Computed values

Calculations on GeSb₂Se₄ [R3m] with rev-vdW-DF2 yield a V/N of 26 Å3/atom.